Simulation summary

RPA@r2SCAN run on Ti2IrRh (Fm-3m) finished: heat of formation = -0.77 eV/atom